Computed values

Task: estimate the PET-MAD-S 1.6 (machine-learned potential) result for GaAl3SbAs3 [Pmm2].
Answer: bulk modulus 62 GPa